Computed values

formula; symmetry; case; method; remark; result
HfAg₄Zn; No. 216; -; LDA; -; electronic density of states near the Fermi level (within about 0.2 eV) 0.299 states/eV per atom
NbVB₆; No. 8; -; LDA; -; electronic density of states near the Fermi level (within about 0.2 eV) 0.147 states/eV per atom
Al4Sb3Se; Cmmm; -; r2SCAN; -; electronic density of states near the Fermi level (within about 0.2 eV) 0.374 states/eV per atom
MgTaRu₂; No. 225; -; vdW-DF3-opt2; -; "electronic density of states near the Fermi level (within about 0.2 eV) 0.732 states/eV per atom; average Fermi velocity 4.155 10⁵ m/s; G_VRH 94.20 GPa; Young's modulus (Voigt–Reuss–Hill average) 245.6 GPa; C11 335.2 GPa; C12 145.3 GPa"
PbHg₂Te₃; No. 164; pressurized to 1 GPa; TM; -; electronic density of states near the Fermi level (within about 0.2 eV) 0.300 states/eV per atom
Mo2AlCo5; Amm2; -; PBEsol; -; "electronic density of states near the Fermi level (within about 0.2 eV) 0.983 states/eV per atom; spin polarisation near the Fermi level 4.83 %; max. atomic spin moment ms 0.261 Bohr magnetons"
CrVMoN₃; No. 156; in the CrVZrN₃ lattice; SOGGA11; doubtful; "electronic density of states near the Fermi level (within about 0.2 eV) 0.691 states/eV per atom; spin polarisation near the Fermi level -25.70 %; max. atomic spin moment ms 2.297 Bohr magnetons"
Ir2B3; P63/mmc; -; HSE06; -; electronic density of states near the Fermi level (within about 0.2 eV) 0.182 states/eV per atom
MnFe₂CoNi; No. 42; +2% [010] uniaxial strain; HSE12s; -; "electronic density of states near the Fermi level (within about 0.2 eV) 0.271 states/eV per atom; spin polarisation near the Fermi level -19.20 %; max. atomic spin moment ms 3.744 Bohr magnetons"
ordered Zn₄Al₀.₅Ga₀.₅; No. 12; -; WC; -; electronic density of states near the Fermi level (within about 0.2 eV) 0.293 states/eV per atom
Hf₂W₂N₃; No. 44; -2% (010) biaxial strain; r2SCAN; -; "electronic density of states near the Fermi level (within about 0.2 eV) 0.451 states/eV per atom; strain energy 21.97 meV/atom; ⟨σ∥⟩ (tension positive) -15.28 GPa"
NbCrB2; Amm2; -; SCAN; -; "electronic density of states near the Fermi level (within about 0.2 eV) 0.506 states/eV per atom; average Fermi velocity 3.920 10⁵ m/s"
HfTiN2H2; P4mm; -; HSE06; -; electronic density of states near the Fermi level (within about 0.2 eV) 0.037 states/eV per atom
Lu₂SnO; No. 129; ε = +4.5% along [110], all other strain components zero; PBEsol; -; "electronic density of states near the Fermi level (within about 0.2 eV) 0.162 states/eV per atom; strain energy 23.66 meV/atom; uniaxial stress (tension positive) 8.178 GPa"
TiNbMo₃Al₃; No. 25; -; PBEsol; -; electronic density of states near the Fermi level (within about 0.2 eV) 0.678 states/eV per atom
NbPt; P4/nmm; -; HSE06; -; "electronic density of states near the Fermi level (within about 0.2 eV) 0.408 states/eV per atom; average Fermi velocity 6.562 10⁵ m/s"
Cu₄PdSn; No. 5; -; TM; -; electronic density of states near the Fermi level (within about 0.2 eV) 0.327 states/eV per atom
InCuO; No. 67; pressurized to 5 GPa; r2SCAN; -; electronic density of states near the Fermi level (within about 0.2 eV) 0.136 states/eV per atom
WNbPt2; Cmmm; on the lattice of WMoPt2; optB86b-vdW+SOC; -; electronic density of states near the Fermi level (within about 0.2 eV) 0.724 states/eV per atom
HfMo₅; No. 65; -; OFR2; -; electronic density of states near the Fermi level (within about 0.2 eV) 0.475 states/eV per atom
TaV₂C; No. 63; -; r2SCAN; -; electronic density of states near the Fermi level (within about 0.2 eV) 0.386 states/eV per atom
PtGe₄S₃Te₂; No. 107; -; EV93; -; electronic density of states near the Fermi level (within about 0.2 eV) 0.326 states/eV per atom
Al2PAs; P4/mmm; -; r2SCAN+D3(BJ); -; "electronic density of states near the Fermi level (within about 0.2 eV) 0.303 states/eV per atom; average Fermi velocity 5.726 10⁵ m/s"
La₃Fe₂Ge₂; No. 71; -; HSE03+SOC; -; electronic density of states near the Fermi level (within about 0.2 eV) 0.513 states/eV per atom
Nb₂V₂Si₃; No. 12; -; HSE06; -; "electronic density of states near the Fermi level (within about 0.2 eV) 0.465 states/eV per atom; G_VRH 78.00 GPa; Young's modulus (Voigt–Reuss–Hill average) 206.3 GPa; VRH Poisson's ratio 0.323; longitudinal sound speed in the polycrystalline material 6.964 km s⁻¹; polycrystalline shear wave velocity 3.564 km s⁻¹"
YNi₂; No. 227; -; vdW-DF2; -; electronic density of states near the Fermi level (within about 0.2 eV) 0.584 states/eV per atom
Zr₄Al; No. 139; -; vdW-DF2; -; electronic density of states near the Fermi level (within about 0.2 eV) 1.165 states/eV per atom
PbSnZn₂Te₄; No. 12; in the CdSnZn₂Te₄ lattice; HSE06; -; electronic density of states near the Fermi level (within about 0.2 eV) 0.159 states/eV per atom
RhGe; No. 216; -; LDA; -; "electronic density of states near the Fermi level (within about 0.2 eV) 0.397 states/eV per atom; average Fermi velocity 8.268 10⁵ m/s"
Sr2FePbO6; I4/m; -; LDA+SOC; not the ground state; "electronic density of states near the Fermi level (within about 0.2 eV) 0.439 states/eV per atom; max. atomic spin moment ms 2.361 Bohr magnetons; maximum absolute site-resolved orbital moment m_orb 0.024 Bohr magnetons"
CaYSeS; No. 99; -; r2SCAN+SOC; -; electronic density of states near the Fermi level (within about 0.2 eV) 0.271 states/eV per atom
Ti₃Mo; No. 71; -; r2SCAN; -; "electronic density of states near the Fermi level (within about 0.2 eV) 1.198 states/eV per atom; average Fermi velocity 2.802 10⁵ m/s"